First-principles data

We ran LDA (VWN) on CdPb₂S₃ [#71] (under biaxial strain of +4.5% in the (001) plane) and found that its computed band-gap energy is 0.35 eV.

We ran LDA on CuAg₂AsS₄ [#121] and found that its bulk elastic modulus is 77 GPa.

When SnGaZr₄N₂ [#187] is calculated with r2SCAN+SOC, the average volume per atom is 16.7 A^3/atom.

When Zn₄CdTe₅ [#160] is calculated with Stillinger-Weber (force field), the single-crystal elastic constant C44 is 17.44 GPa, the Hill-averaged Poisson ratio is 0.321, the polycrystalline P-wave velocity is 3.682 km s⁻¹, the transverse wave speed cT in a polycrystalline solid is 1.890 km s⁻¹ and the θD from the mean sound velocity is 204.1 K.